Simulation summary

| Compound | System | Method | Remark | Transition-state Bader charge of the reacting W atom [e] | Transition-state Bader charge of the reacting Ru atom [e] | Transition-state Bader charge of the reacting C atom [e] |
|---|---|---|---|---|---|---|
| clean W(110) | reaction Ru(tmm)(CO)3 → Ru(tmm)(CO)2* + CO* (Ru(tmm)(CO)3 = tricarbonyl(trimethylenemethane)ruthenium) at a full inhibitor layer of pyridine (bound by pyridine → C5H4N* + ½ H2; 4.7 per nm²), 1.48 nm² cell | r2SCAN+rVV10 | an unconfirmed saddle; the inhibitors move aside, over an unknown barrier | 0.27 | 0.82 | 1.14 |